NaLi₂AcAs₂ in P3̄m1 by DFT-r2SCAN → electron occupation of the 6d subshell per actinium atom 2.0, electron occupation of the 5f subshell per actinium atom 0.4, barycentre of the filled part of the Ac 5f band referenced to the valence band edge Ev -2.31 eV, electron occupation of the 4s subshell per arsenic atom 1.6, barycentre of the filled part of the As 4s band referenced to the valence band edge Ev -9.56 eV, electron occupation of the 4p subshell per arsenic atom 4.4
MnNi₃ in P6₃/mmc by DFT-r2SCAN → avg. Bader vol. (Mn) 10.2 Å3, avg. Bader vol. (Ni) 11.6 Å3